Calculated properties

When Ge (Fd-3m) with As on 1.56% of the Ge sites (6.8×10²⁰ cm⁻³) (periodic array of neutral dopants, at the undoped r2SCAN lattice, no spin-orbit coupling, conduction band edge taken at L) is calculated with TASK on r2SCAN geometries (remark: the same calculation in HSE06 missed its lab check; the band edge that is followed isn't the host's outermost in this method), the calculated band gap change of the undoped host at the same electron concentration in a jellium background is -0.012 eV.
We ran TASK on r2SCAN geometries on Sn-doped InGaZnO<sub>4</sub> (R3m, 25% of Ga sites substituted, 3.1×10²¹ cm⁻³) (crystal with Ga and Zn in separate layers, periodic array of neutral dopants, at the undoped r2SCAN lattice, no spin-orbit coupling) (remark: the same calculation in HSE06 missed its lab check) and found that its calculated band gap change of the undoped host at the same electron concentration in a jellium background is -0.074 eV, its increase in the absorption threshold energy on adding the same number of electrons to the undoped host in jellium is 1.866 eV, its optical effective mass of the undoped host with the same number of electrons added in a jellium background is 0.649 m_e and its bare plasma frequency ω<sub>p</sub> of the dopant-free host with equally many electrons in jellium is 2.55 eV.
We ran r2SCAN on GaAs (F-43m) at a substitutional Te doping level of 8.1×10²⁰ cm⁻³ (As-site dopant fraction x = 3.7%) (periodic array of neutral dopants, at the undoped r2SCAN lattice, no spin-orbit coupling) (remark: the same calculation in HSE06 missed its lab check) and found that its calculated band gap change of the undoped host at the same electron concentration in a jellium background is -0.005 eV.
We ran r2SCAN on heavily gallium-doped ZnO (P63mc, 2.78% of the zinc replaced, 1.2×10²¹ dopant atoms/cm³) (periodic array of neutral dopants, at the undoped r2SCAN lattice, no spin-orbit coupling) (remark: the same calculation in HSE06 missed its lab check) and found that its calculated band gap change of the undoped host at the same electron concentration in a jellium background is -0.025 eV, its increase in the absorption threshold energy on adding the same number of electrons to the undoped host in jellium is 1.335 eV, its optical effective mass of the undoped host with the same number of electrons added in a jellium background is 0.469 m_e and its bare plasma frequency ω<sub>p</sub> of the dopant-free host with equally many electrons in jellium is 1.86 eV.
When ZnO (space group P63mc) with 2.08% Hf occupancy of the Zn sites (8.8×10²⁰ Hf atoms per cm³) (periodic array of neutral dopants, at the undoped r2SCAN lattice, no spin-orbit coupling) is calculated with r2SCAN (remark: the same calculation in HSE06 missed its lab check), the calculated band gap change of the undoped host at the same electron concentration in a jellium background is -0.037 eV, the increase in the absorption threshold energy on adding the same number of electrons to the undoped host in jellium is 1.621 eV, the optical effective mass of the undoped host with the same number of electrons added in a jellium background is 0.522 m_e and the bare plasma frequency ω<sub>p</sub> of the dopant-free host with equally many electrons in jellium is 2.16 eV.
When tantalum-doped 2H-MoS<sub>2</sub> (P63/mmc) at a doping level of 7.7×10²⁰ atoms/cm³ (4.17% Mo-site substitution) (bulk layered crystal, periodic array of neutral dopants, at the undoped r2SCAN+rVV10 lattice, no spin-orbit coupling) is calculated with r2SCAN on r2SCAN+rVV10 geometries (remark: the same calculation in HSE06 missed its lab check), the calculated band gap change of the undoped host at the same hole concentration in a jellium background is 0.009 eV, the hole effective mass from the plasma frequency (undoped host in jellium, same p) is 0.861 m_e and the unscreened free-carrier plasma energy of the dopant-free host under p-type jellium doping to the same carrier concentration is 1.11 eV.
We ran LAK on r2SCAN geometries on boron-doped germanium (Fd-3m) with a substitutional dopant concentration of 8.1×10²⁰ cm⁻³ (1.85 at.%) (periodic array of neutral dopants, at the undoped r2SCAN lattice, no spin-orbit coupling, conduction band edge taken at L) (remark: the same calculation in HSE06 missed its lab check) and found that its calculated band gap change of the undoped host at the same hole concentration in a jellium background is 0.004 eV, its optical gap widening in a charged cell of the undoped host with as many holes and a uniform negative background is 0.663 eV, its hole effective mass from the plasma frequency (undoped host in jellium, same p) is 0.304 m_e and its unscreened free-carrier plasma energy of the dopant-free host under p-type jellium doping to the same carrier concentration is 1.92 eV.
We ran HSE06 on r2SCAN+rVV10 geometries on 2H-MoS2 (P63/mmc) with Nb on 12.5% of the Mo sites (2.3×10²¹ cm⁻³) (bulk layered crystal, periodic array of neutral dopants, at the undoped r2SCAN+rVV10 lattice, no spin-orbit coupling) (remark: this method missed its lab check) and found that its calculated band gap change of the undoped host at the same hole concentration in a jellium background is -0.072 eV, its hole effective mass from the plasma frequency (undoped host in jellium, same p) is 0.862 m_e and its unscreened free-carrier plasma energy of the dopant-free host under p-type jellium doping to the same carrier concentration is 1.92 eV.
When Ge (Fd-3m) with Sb on 0.781% of the Ge sites (3.4×10²⁰ cm⁻³) (periodic array of neutral dopants, at the undoped r2SCAN lattice, no spin-orbit coupling, conduction band edge taken at L) is calculated with r2SCAN (remark: the same calculation in HSE06 missed its lab check; the band edge that is followed isn't the host's outermost in this method), the calculated band gap change of the undoped host at the same electron concentration in a jellium background is -0.003 eV.
We ran TASK on r2SCAN geometries on indium-doped germanium (Fd-3m) with a substitutional dopant concentration of 3.4×10²⁰ cm⁻³ (0.781 at.%) (periodic array of neutral dopants, at the undoped r2SCAN lattice, no spin-orbit coupling, conduction band edge taken at L) (remark: the same calculation in HSE06 missed its lab check; the band edge that is followed isn't the host's outermost in this method) and found that its calculated band gap change of the undoped host at the same hole concentration in a jellium background is 0.004 eV.
We ran HSE06 on r2SCAN geometries on Tl-doped SiGe (F-43m, 6.25% of Si sites substituted, 1.5×10²¹ cm⁻³) (ordered alloy, periodic array of neutral dopants, at the undoped r2SCAN lattice, no spin-orbit coupling) (remark: this method missed its lab check) and found that its calculated band gap change of the undoped host at the same hole concentration in a jellium background is 0.002 eV, its hole effective mass from the plasma frequency (undoped host in jellium, same p) is 0.348 m_e and its unscreened free-carrier plasma energy of the dopant-free host under p-type jellium doping to the same carrier concentration is 2.41 eV.
We ran r2SCAN on InAs (F-43m) with Te on 1.56% of the As sites (2.8×10²⁰ cm⁻³) (periodic array of neutral dopants, at the undoped r2SCAN+rVV10 lattice, no spin-orbit coupling) (remark: the same calculation in HSE06 missed its lab check) and found that its calculated band gap change of the undoped host at the same electron concentration in a jellium background is -0.004 eV.